DFT results

| crystal | system | functional | remark | result |
|---|---|---|---|---|
| elementary step MoO2Br* → MoO2* + Br* on β-Mo2N(001) (Mo/N termination) | - | r2SCAN+rVV10//rev-vdW-DF2 | the same calculation in rev-vdW-DF2 missed its lab check; the barrier may be too low, as DFT didn't follow the whole path | E_TS − E_IS, with the adsorbed reactant as initial state 0.64 eV |
| CF3* dissociation to CF2* + F* at the (111) surface of iridium | - | rev-vdW-DF2 | this method missed its lab check | E_TS − E_IS, with the adsorbed reactant as initial state 0.32 eV |
| the reaction star-C4* → CCC* + C* on Ru(0001) | star-C4: three bare carbon atoms around a fourth | optB88-vdW//rev-vdW-DF2 | the same calculation in rev-vdW-DF2 missed its lab check | E_TS − E_IS, with the adsorbed reactant as initial state 0.67 eV |
| CH3CCH3* dissociation to CH3CCH2* + H* at the (110) surface of tungsten | - | RPBE//rev-vdW-DF2 | - | E_TS − E_IS, with the adsorbed reactant as initial state 0.03 eV |
| splitting of chemisorbed SiHCl into adsorbed SiH and a chlorine adatom on Si-terminated CoSi2(111) | - | r2SCAN+rVV10//rev-vdW-DF2 | the same calculation in rev-vdW-DF2 missed its lab check; the barrier may be too low, as DFT didn't follow the whole path | E_TS − E_IS, with the adsorbed reactant as initial state 0.83 eV |
| CHCHCHCHC* → CHCHCHCH* + C* on Si-terminated TiSi2(111) in the C54 structure | - | optB88-vdW//rev-vdW-DF2 | the same calculation in rev-vdW-DF2 missed its lab check; the surface itself rearranges | E_TS − E_IS, with the adsorbed reactant as initial state 1.07 eV |
| the reaction CH3CCH2* → CH3* + CH2C* on N/Ti-terminated TiN(100) | - | RPBE//rev-vdW-DF2 | - | E_TS − E_IS, with the adsorbed reactant as initial state 1.87 eV |
| loss of one H atom from adsorbed BH3 to the Mo(110) surface, leaving BH2* and H*, at a fluorine precoverage of 7.1 atoms per nm² | slab area 1.12 × 10⁻¹⁴ cm² per cell | RPBE//rev-vdW-DF2 | the layer rearranges into a higher form than its reference, and a lower one may exist | E_TS − E_IS, with the adsorbed reactant as initial state 0.40 eV; transition-state energy relative to the separately adsorbed products 0.36 eV; difference in gas-referenced transition-state energy between the covered and clean surfaces (covered − clean) 0.92 eV |